Simulation summary

[DFT (r2SCAN)] Al3Ni2Pa (P6/mmm, hexagonal): K0 = 146 GPa
[DFT (r2SCAN)] MoN2Sr (Pna21, orthorhombic): density ρ = 5.18 g/cm^3, formation energy ΔEcp relative to the most competing phases = 223 meV/atom, cohesive energy of the solid = 4.98 eV per atom
[AMSET (on r2SCAN's bands)] Au2S2Sr (I41/amd, tetragonal), light: 405, lifetime: 1, gap: HSE06, bands: semilocal: μn in the cell = 24.2 cm² V⁻¹ s⁻¹, hole mobility in the cell = 12.9 cm² V⁻¹ s⁻¹
[DFT (r2SCAN)] La2Co4Cu5Ag (Cmmm): shear modulus G = 41 GPa, modulus of elasticity in tension = 109 GPa
[DFT (r2SCAN)] needle-like HfSe3Sr: ion-clamped dielectric constant (r²SCAN) = 7.73
[r2SCAN+U] Mg11V5O16 (R-3m): calculated direct band gap = 2.71 eV
[r2SCAN+rVV10] Cu5Se3 (P-3m1, trigonal): total magnetic moment per atom = 0.00 μB/atom
[DFT (r2SCAN)] CaGeMn2N4 (Cmcm, orthorhombic): cell volume per atom = 11.0 Å³ per atom
[diffusion Monte Carlo on cohesion (with LDA's fixed nodes)] Ba8Br3INa4O24 (Pm-3m, cubic): E_coh (DMC) = 3.87 eV per atom
[OFR2] CuAl2-type FeGe2: cell volume per atom = 13.9 Å³ per atom
[DFT (r2SCAN)] Ag5SrTi3 (P21/m, monoclinic): total magnetic moment per atom = 0.00 μB/atom
[r2SCAN+rVV10] BaIn2Se2Te2 (Cccm, orthorhombic): cell volume per atom = 34.7 Å³ per atom
[DFT (r2SCAN)] Co2InTi (P4/mmm, tetragonal), (001) surface: surface formation energy = 1.79 J m⁻²
[r2SCAN+DMFT at 600 K with a fixed double counting, paramagnetic] NiPd5Te (P4/mmm, tetragonal), double counting: fixed, bands: r2scan, kelvin: 600: calculated paramagnetic-phase band gap from dynamical mean-field theory = 0.0 eV, largest PM-state long-lived site magnetic moment along one axis calculated with DMFT = 0.81 μ_B, largest unscreened (instantaneous) local moment along one axis within DMFT = 1.04 μ_B
[r2SCAN+rVV10] C40F37In23 (P1, triclinic), no spin: cell volume per atom = 14.5 Å³ per atom
[DD-r2SCANH with spin-orbit coupling] NbO5V (P42/m, tetragonal): calculated electronic band gap = 3.66 eV
[r2SCAN+U] SrTiO2 (Cmcm): cell volume per atom = 15.7 Å³ per atom
[r2SCAN+rVV10] As2LaTi (C2/m, monoclinic): density ρ = 6.09 g/cm^3, formation energy ΔEcp relative to the most competing phases = 100 meV/atom, cohesive energy of the solid = 5.18 eV per atom, density of states at the Fermi level = 0.47 per eV per atom
[DFT (r2SCAN)] O5SrY2Zn (Pnma, orthorhombic): density ρ = 5.65 g/cm^3, formation energy ΔEcp relative to the most competing phases = 39 meV/atom, cohesive energy of the solid = 6.00 eV per atom
[DFT (r2SCAN)] Mn2RhPt (I4/mmm): largest atomic magnetic moment = 3.91 μ_B, net magnetization = 0.00 T, Fermi-level spin polarization magnitude = 0.00 %, E(lowest non-FM order) − E(FM) = -12 meV per magnetic atom
[PBEsol+DMFT at 600 K with a fixed double counting] ZrNiAl-type LaPdSn: magnetic-ion contribution to the states at the poorer edge of the DMFT gap (0 if there is no gap or a wide band sets it) = 0.00 %
[r2SCAN+rVV10] AgGaO2Sn (P-1, triclinic): cell volume per atom = 14.7 Å³ per atom
[r2SCAN+U] Ca3FeO6Rh (R-3c, rhombohedral): largest atomic magnetic moment = 3.94 μ_B, net magnetization = 0.00 T, E(lowest non-FM order) − E(FM) = -2 meV per magnetic atom
[r2SCAN+rVV10] Ti2Ni3As4 (P-6m2): total magnetic moment per atom = 0.00 μB/atom
[DFT (r2SCAN)] N3Si2Y (P-31m, trigonal): E_f = -1.33 eV per atom
[DFT (r2SCAN)] Mn3As2 (P-3m1): density ρ = 5.62 g/cm^3, cohesive energy of the solid = 3.49 eV per atom, density of states at the Fermi level = 0.063 per eV per atom
[DFT (r2SCAN)] CoGa5 (I4/mcm, tetragonal): cell volume per atom = 15.6 Å³ per atom
[DFT (r2SCAN)] C4La2NiPt2Sc (Pm, monoclinic): density ρ = 8.37 g/cm^3, formation energy ΔEcp relative to the most competing phases = 100 meV/atom, cohesive energy of the solid = 6.40 eV per atom, density of states at the Fermi level = 0.44 per eV per atom
[r2SCAN+rVV10] Ba2MoN2 (P63/m, hexagonal): cell volume per atom = 22.6 Å³ per atom
[PBEsol+DMFT at 600 K with a fixed double counting] Fe12Mo2Ti3Zr (P-62m, hexagonal), double counting: fixed, bands: pbesol, kelvin: 600: magnetic-ion contribution to the states at the poorer edge of the DMFT gap (0 if there is no gap or a wide band sets it) = 0.00 %
[DFT (r2SCAN)] BaIrO4 (P1): largest atomic magnetic moment = 0.93 μ_B, net magnetization = 0.00 T
[DFT (r2SCAN)] AlMnTa (Cmcm, orthorhombic), (131) surface: surface formation energy = 2.41 J m⁻²